DFT results

Crystal	Space group	Method	Result
La₃Co₂B₂N₃	I4/mmm	r²SCAN	resistivity–mean free path product along the worst axis 60.5 ×10⁻¹⁶ Ω m²
Ca₃IrGe₃	Cmcm	r²SCAN	real part of the relative permittivity at 633 nm 7.8; Im(ε) at 633 nm 19
CsNaReS4	P21/m	r²SCAN+rVV10	E_form -0.87 eV per atom
Sr₄BiAsO	I4mm	r²SCAN shifted to the HSE06 gap with spin–orbit coupling	refractive index at 589 nm (E ⊥ c) 3.20; c-axis refractive index at 589 nm 3.22
LaYSn₆	P4/mmm	r²SCAN	bulk modulus B0 61 GPa
KAgMnBr₆	P312	r²SCAN+U+rVV10	separation of the two highest valence bands in the VBM spin channel 0.00 eV
SrCuInS3	P21/m	r²SCAN	mean atomic volume 21.8 Å³ per atom
PZT 75/25 (Pb₄Zr₃TiO₁₂)	P1	r²SCAN shifted to the HSE06 gap	lowest photon energy with direct absorption coefficient α_dir ≥ 1 μm⁻¹ 4.06 eV; calculated absorption onset relative to the band gap 0.09 eV; lowest photon energy with direct absorption coefficient α_dir ≥ 10 μm⁻¹ 4.45 eV; α_dir(589 nm) 0.00 per μm; theoretical maximum power conversion efficiency of a 0.5 μm thick solar cell from direct absorption 0.0 %